Simulation summary

We ran RPBE-D3//r²SCAN+rVV10 on EtOH adsorbed on hydroxylated monoclinic ZrO2(001), with 7.5 bridging OH per nm² (coverage 0.93 per nm², intact) (remark: not checked against measurements) and found that its adsorption energy (negative if bound) is -0.90 eV.
We ran r²SCAN+rVV10 on the band of the rock of SiH3 bonded to O (2 modes per cell) at the reacting site before the step O-H* + O-SiH3* → (O)2SiH2* + H2 (earlier: SiH3(NiPr2) binds at O-H and loses NiPr2 as HNiPr2) on amorphous InGaZnO4 surface carrying 6.9 × 10¹⁴ OH/cm² (1.2 nm² cell) (remark: one small patch, and a learned potential made the glass) and found that its share of the named motion in the band is 74 %.
When O interstitial near the amorphous HfO2/amorphous InGaZn4O7 interface (0.5 Å into the amorphous InGaZn4O7 from interface 1, bonded to 2 O at charge +2, bonded to 2 Hf + 1 Zn at charge -2) is calculated with HSE06 (remark: one site in one model; a metastable level; the glass itself may hold the carrier; the defect moves or rebonds away from this site; its depth differs with its charge; this method missed its lab check; includes rebonding), the vertical level above valence band of amorphous InGaZn4O7 (charge +1 to 0) is 2.68 eV, the relaxation energy after the vertical transition (charge +1 to 0) is 2.28 eV and the mass-weighted displacement ΔQ between the charge states (+1/0) is 18.8 amu^½ Å.
When Ga migration by the vacancy mechanism in RhSi (Pnma) (on Si's site, paired with a vacancy of Si, axes b < a < c, rich limits set by the pure elements or spontaneous vacancies, ignoring other compounds) is calculated with optB86b-vdW on r²SCAN geometries (remark: the same calculation in r2SCAN missed its lab check; diffusion in real samples may be far faster), the activation energy of diffusion with equilibrium vacancies (Rh-rich) is 2.29 eV and the activation energy of diffusion with equilibrium vacancies (Si-rich) is 3.86 eV.
When InGaZnO4 (R3m) containing 1.4×10²¹ cm⁻³ of Re_In defects (11.1% of In sites) (crystal with Ga and Zn in separate layers, periodic array of neutral dopants, at the undoped r2SCAN lattice, no spin-orbit coupling) is calculated with HSE06 on r²SCAN geometries (remark: not checked against measurements), the shift of the valence band edge on doping (aligned at the host's cores) is -0.002 eV, the spectral weight kept by the valence band edge is 98 %, the share of the valence band edge on Re is 0.2 %, the shift of the conduction band edge on doping (aligned at the host's cores) is -0.102 eV, the spectral weight kept by the conduction band edge is 99 % and the share of the conduction band edge on Re is 1.8 %.
When gaseous Ge(OH)(OtBu) (name: (tert-butoxo)(hydroxo)germanium) is calculated with binary-encounter-Bethe (BEB) theory on Hartree-Fock orbitals with an ωB97M-V threshold (remark: this method missed its lab check), the peak total electron-impact ionization cross section is 16.3 Å².
When a Zn atom (neighbours O at 2.01, 2.01, 2.04, 2.11 and 2.16 Å; nearest metal Zn at 2.92 Å; 2.62 Å from the defect) at interstitial H (charge +1; as a hydroxyl; nearest metals Zn at 2.3 Å, Zn at 2.5 Å, Zn at 2.5 Å, Zn at 2.6 Å and Ga at 2.8 Å) in a-In–Ga–Zn–O with cation ratio In:Ga:Zn = 2:1:3 is calculated with r²SCAN ΔSCF (remark: not checked against measurements; a learned potential made the glass; without the cell's charged background, about 0.2 eV higher per unit of positive charge), the core-level Zn 2p binding-energy shift (relative to its element's mean in the defect-free film) is -0.05 eV.
When the CH3N(CH2)CHC(CH2)O–NiSi(010) adsorption system (nickel/silicon surface termination, Miller indices in the b < a < c setting) is calculated with optB88-vdW//rev-vdW-DF2 (remark: the same calculation in rev-vdW-DF2 missed its lab check), the formation energy (against CH4(g), H2O(g), NH3(g) and H2(g)) is 3.34 eV.
When the aqueous equilibrium [Mn(NO3)(H2O)5]⁺ + NO3⁻ ⇌ [Mn(NO3)2(H2O)4] + H2O (ligand, in any protonation state: nitrate) is calculated with ωB97M-V/SMD//B3LYP-D4 with no outer waters (remark: this method missed its lab check; the method's mean absolute error on like measurements is 9.3 log units), the log10 of the binding constant at 25 °C is 1.4 and the standard Gibbs energy of reaction at 25 °C is -7.9 kJ/mol.
When zinc substituting for aluminum neighboring a hydrogen interstitial defect in wurtzite AlN (No. 186) (charge -1, spin 1/2, about Cs symmetry, nucleus: Al with 4 N at 1.88 to 1.91 Å and 1 H at 1.96 Å, 1.96 Å from the atom with the most spin, mean of 2 alike) is calculated with PBEsol on HSE06 geometries (remark: this charge is never the stable one), the quadrupole coupling eQVzz/h of ²⁷Al is -1.76 MHz and the net spin on the atom (in its Voronoi cell) is 0.008 electrons.
We ran LAK on r²SCAN geometries on an O atom (bonded to 3 In and 1 Zn; 2.80 Å from the defect) at interstitial H (charge -1; as H on metal; nearest metals Ga at 1.6 Å, In at 2.9 Å, In at 3.1 Å, Zn at 3.2 Å and In at 3.3 Å) in a-In–Ga–Zn–O with cation ratio In:Ga:Zn = 10:1:1 (remark: such values missed their lab check; a learned potential made the glass; the structure isn't a minimum in HSE06; usually not the lowest form at this charge) and found that its quadrupole coupling C_Q of ¹⁷O is 2.66 MHz.
We ran binary-encounter-Bethe (BEB) theory on G0W0 levels//ωB97X-D3(BJ) on gaseous Hf(NMe2)2 (name: bis(dimethylamido)hafnium) (remark: not checked against measurements) and found that its peak total electron-impact ionization cross section is 24.0 Å² and its electron energy at the peak of the ionization cross section is 66 eV.